With transition-state theory on HSE06-D3(BJ)//r2SCAN+rVV10, we obtain for the reaction Ge2H6(g) → Ge2H5* + H* (dissociative adsorption) at the two atoms of one dimer (bare Ge and bare Ge) on Ge(001)-(2×1):H surface, apart from the reacting sites (A = 2.56 nm² per surface cell) (remark: r2SCAN+rVV10 missed its lab check on barriers) a log rate (base 10, s⁻¹ per free site) with the gas at 1 Torr as the initial state, at 300 °C of 2.0, a log rate (base 10, s⁻¹ per free site) with the gas at 1 Torr as the initial state, at 400 °C of 1.9, a log rate (base 10, s⁻¹ per free site) with the gas at 1 Torr as the initial state, at 500 °C of 1.9, a log10 of the rate coefficient in s⁻¹ for crossing the barrier out of the adsorbed state at 300 °C of 7.1, a log10 of the rate coefficient in s⁻¹ for crossing the barrier out of the adsorbed state at 400 °C of 7.9 and a log10 of the rate coefficient in s⁻¹ for crossing the barrier out of the adsorbed state at 500 °C of 8.4.
Calculations on β-MoB (Cmcm) (r2SCAN structure, axes c < a < b) with PBEsol + Boltzmann transport with a constant mean free path (remark: not checked against measurements) yield a transverse orbital magnetoresistance Δρ/ρ at Bλ = 100 T nm (averaged over three axes) of 0.84 %, a transverse orbital magnetoresistance Δρ/ρ at Bλ = 1000 T nm (averaged over three axes) of 24 %, a longitudinal orbital MR (three-axis average, field × mean free path = 100 T nm) of 0.47 % and a longitudinal orbital MR (three-axis average, field × mean free path = 1000 T nm) of 15 %.
With r2SCAN+rVV10, we obtain for a free-standing (100) film of 8 cation layers cut from tetragonal (P42/nmc) ZrO2 (indexed on a 3.6 × 3.6 × 5.2 Å cell, with 1 × (O added as a peroxide) on each face per 37 Å² cell) (remark: not checked against measurements; it may have no barrier to the lower form; only metastable) an expansion (+) or contraction (−) of the 1–2 cation layer spacing relative to bulk (numbering starts at the outermost layer, both faces averaged) of -18.8 %, an expansion (+) or contraction (−) of the 2–3 cation layer spacing relative to bulk (numbering starts at the outermost layer, both faces averaged) of 10.9 %, an expansion (+) or contraction (−) of the 3–4 cation layer spacing relative to bulk (numbering starts at the outermost layer, both faces averaged) of -4.2 % and an expansion (+) or contraction (−) of the 4–5 cation layer spacing relative to bulk (numbering starts at the outermost layer, both faces averaged) of 3.3 %.
With transition-state theory with Eckart tunneling on ωB97M-V//ωB97X-D3(BJ), we obtain for the gas-phase reaction HfCl4 + cyclo[CH2SiH2CH2SiH2] → Hf(CH2SiH2CH2SiH2Cl)Cl3 (second reactant: a molecular model of a carbosilane ring of two Si; surface modeled: a low-k organosilicate) (remark: not checked against measurements; another of the model's groups binds in the highest saddle, which may lie too low) a base-10 logarithm of the high-pressure-limit probability of reaction per collision at 100 °C of -19.2, a base-10 logarithm of the high-pressure-limit probability of reaction per collision at 200 °C of -16.3, a base-10 logarithm of the high-pressure-limit probability of reaction per collision at 300 °C of -14.4 and a base-10 logarithm of the high-pressure-limit probability of reaction per collision at 400 °C of -13.1.
With r2SCAN, we obtain for Si_i in amorphous Ta₇₅Si₂₅ (geometry-optimized from the largest cavities, site average) (remark: this method missed its lab check; a learned potential made the glass; single hops understate the barrier to diffusion) a lowest single-hop migration barrier of 1.01 eV and a saddle-point solution energy of the lowest-barrier hop vs. bulk Si of 1.05 eV.
Calculations on a boron atom occupying a gallium lattice site neighboring an oxygen atom occupying a nitrogen lattice site (BGa–ON) in wurtzite GaN (P6₃mc) (charge-state-specific ground-state geometry) with DD-r2SCAN (remark: not checked against measurements) yield an algebraically smallest eigenvalue of Pij, the elastic dipole tensor, in the +1 charge state with EF at the valence-band edge (positive if the crystal expands) of -18.1 eV, an elastic dipole P_mid (intermediate eigenvalue, positive for outward expansion of the crystal), charge +1, EF = VBM of -13.8 eV and a highest principal component of the elastic dipole tensor, P_max (charge state +1, Fermi level at the valence band maximum, positive for expansion of the host) of -0.6 eV.
Calculations on the reaction SiH2CH3* → SiH(CH3)* + H* (decomposition of an adsorbed fragment; the group's H moves to a surface Si atom that is bonded to its site, and its Si atom bonds to a surface Si atom that is bonded to its site) at neighbouring atoms of two dimers in one row (Si-SiH2CH3 and Si-H) on otherwise clean Si(001)-2×1 (2.36 nm² cell) with transition-state theory on HSE06-D3(BJ)//r2SCAN+rVV10 (remark: r2SCAN+rVV10 missed its lab check on barriers; a bare dimer is flat rather than buckled in some state) yield a common logarithm of the reaction rate constant over the barrier (s⁻¹) at T = 400 °C of 8.0, a common logarithm of the reaction rate constant over the barrier (s⁻¹) at T = 600 °C of 9.0, a common logarithm of the reaction rate constant over the barrier (s⁻¹) at T = 800 °C of 9.5 and a common logarithm of the reaction rate constant over the barrier (s⁻¹) at T = 1000 °C of 9.9.
With r2SCAN ΔSCF on r2SCAN+rVV10 geometries, we obtain for an O atom (in Cl2HOSi; bonded to H and Si; donating an H bond to O) of the adsorbed product of the step O-SiCl3* + H2O → O-SiCl2(OH)* + HCl (earlier: SiCl4 binds at O-H and loses Cl as HCl) on a-SiO₂ with OH coverage of 4.1 nm⁻² (at a coverage of 0.69/nm²) (remark: its lab check passed, but had no case like this; one small patch, and a learned potential made the glass; the surface is metastable, as it has a lower form; the product may have lower forms) an EB(O 1s) (adsorbate-free surface E_vac = 0, calibrated to one experimental line) of 538.31 eV, an O 1s core-level shift with respect to the substrate line of 0.11 eV, an initial-state contribution to the substrate-referenced oxygen 1s binding-energy shift of -0.28 eV and a final-state (screening) contribution to the O 1s binding energy shift from the substrate line of 0.39 eV.
With r2SCAN, we obtain for an O atom (bonded to 4 Zn; 2.69 Å from the defect) at an O vacancy (charge 0; the missing O was bonded to 4 Zn; nearest metals Zn at 1.7 Å, Zn at 1.9 Å, Zn at 2.1 Å, Zn at 2.8 Å and Zn at 2.9 Å) in amorphous oxide of In and Zn in the atomic ratio 1:5 (remark: not checked against measurements; a learned potential made the glass; it may ionize in a larger cell; with the core hole its sign may differ) an initial-state O 1s core-level shift (CLS) from the mean O binding energy in the defect-free film of 0.15 eV and a defect-induced initial-state shift in the O 1s binding energy of the same atom of 0.17 eV.
With rev-vdW-DF2//r2SCAN+rVV10, we obtain for C₂H₆ on a fluorinated β-Ga₂O₃(010) slab with 2.9 terminal and 8.7 bridging F per square nanometre (undissociated, 0.73 molecules/nm²) (remark: not checked against measurements; the surface is metastable, as it has a lower form) an adsorbate binding energy Eb (more negative = stronger binding) of -0.31 eV.
Calculations on the oxidative addition Ru(CO)₃(g) + Si₂H₆(g) → Ru(SiH₃)₂(CO)₃(g) with PBE0-D3(BJ)//ωB97X-D3(BJ) (remark: the same calculation in ωB97M-V missed its lab check on transition metals' reaction enthalpies) yield an enthalpy change from reactants to products at 298 K of -200.7 kJ mol⁻¹.
Calculations on anatase TiO2 ((101) film at -0.5% biaxial strain, space group C2/m, the ideal anatase cell's axes) with r2SCAN+rVV10 (remark: this method missed its lab check; r2SCAN+rVV10 missed a lab check of how strain shifts anatase's soft mode) yield a polar soft-mode frequency ωSM along a of 233 cm-1, a polar soft-mode frequency ωSM along b of 251 cm-1, a frequency of the soft mode polarized along c of 344 cm-1, a fraction of the a-axis ionic permittivity due to the soft mode of 0.83, a fraction of the b-axis ionic permittivity due to the soft mode of 0.78 and a relative weight of the soft mode in the phonon part of the permittivity (E ∥ c) of 1.
Calculations on the reaction CH2C* → CHC* + H* on Cu(111) with optB88-vdW//rev-vdW-DF2 (remark: not checked against measurements) yield a reaction energy relative to isolated adsorbed species, without coadsorbate interactions of 0.42 eV.
Calculations on a Zr atom (bonded to 7 O at 2.09 to 2.64 Å and 1 H at 2.15 Å; bonded to the added H; 3.6 Å into the orthorhombic Hf0.5Zr0.5O2 from the interface) at interstitial H (charge -1; 4.1 Å into the orthorhombic Hf0.5Zr0.5O2 from the interface) in a stack of (100)-oriented orthorhombic Hf₀.₅Zr₀.₅O₂ on amorphous SiO₂ with HSE06 ΔSCF (remark: atoms' shifts narrowly missed their lab check; one small model of the interface; the alloy is an ordered stand-in) yield a Zr 3d core-level shift relative to the same atom in the defect-free structure of -0.18 eV.
Calculations on a free pair of neutral helium and selenium atoms (lowest electronic state found, relative to the separated-atom limit) with scalar-relativistic Hartree-Fock (remark: not checked against measurements) yield an interatomic potential at 2.2 Å of 0.494 eV, an interatomic potential at 2.4 Å of 0.262 eV, an interatomic potential at 2.6 Å of 0.137 eV and an interatomic potential at 2.8 Å of 0.071 eV.
With optB88-vdW//rev-vdW-DF2, we obtain for the reaction NH3* + O* → NH2* + OH* on Ru(10-15) precovered with 8.9 O per nm² (1.35 nm² cell) (remark: the same calculation in rev-vdW-DF2 missed its lab check on clean surfaces' barriers; the layer rearranges into a higher form than its reference, and a lower one may exist; the search may have missed a lower arrangement of the layer) an E_act vs. separately adsorbed reactants of 1.13 eV, a reverse activation barrier from the separately adsorbed products of 1.26 eV and a change in apparent activation energy relative to the clean surface, both measured from the gas phase of 1.20 eV.
With r2SCAN+rVV10, we obtain for the reaction Al-N + H2O → Al-OH + H-N of one molecule with one Al-N bond in glassy AlN (one typical reaction site, bond length 1.83 Å, first shell of the attacked Al: 4 N, of the leaving N: 4 Al at 104°, 108° and 114° to the bond) (remark: a learned potential made the glass) a theoretical HOMO–LUMO gap at Γ of the initial molecule-free cell of 2.69 eV.
With ωB97M-V//ωB97X-D3(BJ), we obtain for the gas-phase dissociative electron attachment e⁻ + SiPh(OMe) → SiPh + OCH3⁻ (remark: not checked against measurements) a 0 K thermochemical limit for the reaction of 3.24 eV.
With HSE06 on r2SCAN geometries, we obtain for Na_i in amorphous Nb₂O₅ (in charge state +1, EF = (E_VBM + E_CBM)/2, averaged over the most favourable site per cell) (remark: not checked against measurements; a learned potential made the glass) a solution energy referenced to the isolated Na atom of -4.58 eV.
With r2SCAN+rVV10, we obtain for (La, Li) co-doped SrTiO₃ perovskite (1 La and 1 Li on Sr sites per 8 f.u.) (lowest arrangement found, stress-free, space group Amm2) (remark: not checked against measurements) an average Ti bond length of 1.941 Å, a shortest Ti–ligand distance of 1.846 Å, a Ti-site ECoN of 5.7, a maximum Ti displacement from the ideal position of 0.15 Å and a maximum O displacement from the ideal position of 0.34 Å.
Calculations on the reaction C2H6* → 2 CH3* on Al-terminated Al3Ti(110) with rev-vdW-DF2 yield a length of the breaking C-C bond at the TS of 2.22 Å, an absolute value of the transition-state imaginary frequency, frozen slab of 582 cm-1, a q_ads(TS), net Bader charge of -0.49 e and a zero-point vibrational energy correction to the forward reaction barrier of -0.14 eV.
With r2SCAN+rVV10, we obtain for a vacancy on the O sublattice at the 180° ferroelectric domain wall on (100) in polar orthorhombic (Pca2₁) HfO₂ (with the tetragonal pattern reversed and the polar layers in register, charge 0, defect at (0.25, 0.75, 0.25) of the non-polar parent's cell, 3-fold O site, one defect per 51 Å² of wall, wall moving with oxygen crossing the cation plane) (remark: not checked against measurements) an energy barrier for moving the defect-free domain wall over the same wall area of 0.097 eV.
With HSE06 on r2SCAN geometries, we obtain for a PKA on the S sublattice of WS₂ (2H polytype, bonded to 3 W, 150-atom cell at 0 K, at r2SCAN+rVV10's lattice, kicked about 3° off the line of one of its bonds, towards that neighbour, 3° from pointing at a bonded neighbour, 47° from the c axis, on a line that passes 0.1 Å from the W atom 2.4 Å ahead, one trajectory after a recoil of 17.2 eV) (remark: not checked against measurements) an excess potential energy ΔE_pot over the pristine lattice at the trajectory's highest-energy snapshot of 15.00 eV.
With RPBE//rev-vdW-DF2, we obtain for the elementary step cyclo[CCH₂CHCHCHCHCHCH]* ⟶ cyclo[CCHCHCHCHCHCHCH]* + H* on the Al-terminated (001) facet of θ-phase CuAl₂ (remark: not checked against measurements) a reaction energy relative to isolated adsorbed species, without coadsorbate interactions of 0.21 eV.